Calculated properties

Calculations on trigonal divanadium carbide in P3̄m1 (constrained to the Ta₂C lattice) with r2SCAN (remark: without LO-TO splitting) yield a highest-frequency Γ mode without LO–TO splitting of 588 cm-1.

With LAK, we obtain for triclinic ordered Ir₂Te₁.₂₅S₁.₇₅ in P1 an atomic volume of 20 A^3/atom.

With PBEsol, we obtain for rhombohedral AgLuS₂ in R3̄m a CBM effective mass of 0.57 m0.

Calculations on cubic NiRhPdGa in F4̄3m with PET-OMat-S (machine-learned potential) (remark: without LO-TO splitting) yield a highest-frequency Γ mode without LO–TO splitting of 209 cm-1.

Calculations on trigonal Mo₃Co₂NiSi₃ in P3m1 (ε_[11̄00] = +1%, uniaxial) with WC yield a DOS within ~0.2 eV of E_F of 0.597 states/eV per atom.

Calculations on CoRh3Sb4S4 in R3 (on the lattice of CoRh3As4S4) with TASK yield a CBM effective mass of 2.58 m0.

Calculations on cubic uranium monobismuthide in Fm3̄m with LDA yield a calculated electronic band gap of 0.0 eV.

With WC, we obtain for tetragonal K₂SnCl₄I₂ in I4/mmm a calculated smallest direct gap of 1.258 eV.

Calculations on tetragonal Ca₅Pb₄Al in P4/mmm (at a pressure of 1 GPa) with HSE06 yield an atomic volume of 28 A^3/atom.

Calculations on rhombohedral TlRhSe₂ in R3̄m with PET-OMat-S (machine-learned potential) yield an atomic volume of 23 A^3/atom.

With r²SCAN+D4, we obtain for AgAl3As2Se2 in P-4m2 a calculated smallest direct gap of 1.696 eV.

Calculations on trigonal BaRuGeO₆ in P312 with LDA yield a calculated electronic band gap of 0.0 eV.